First-principles data

TiNb (space group Fd-3m) | DFT-r2SCAN | mass density: 6.667 g/cm³ | average nearest-neighbor distance ⟨dNN⟩: 2.835 Å | a: 6.546 Å | average distance from the Ti site to its 8 nearest neighbors: 2.835 Å